DFT results

formula & system & method & remark & supercell dipole moment change due to adsorption, positive when the positive end points to the vacuum [e Å] & ZPE correction to the adsorption energy [eV] & entropy change upon adsorption within the harmonic approximation, T = 250 °C, p = 1 bar [J/(mol K)] \\
\hline
amorphous SiO2 surface with an OH density of 4.1 nm⁻² & octylphosphonic acid adsorbed, slab cell with a surface area of 2.90 nm² & r²SCAN+rVV10 & one patch of a glass that a learned potential made; the slab has a lower form & -0.12 & 0.10 & -254 \\
amorphous Si3N4 with 4.3 NH2 and 4.3 NH per nm² & dicarbonyl(cyclopentadienyl)cobalt adsorbed, 1.16 nm² cell & r²SCAN+rVV10 & one patch of a glass that a learned potential made; the slab has a lower form & -0.23 & 0.02 & -172 \\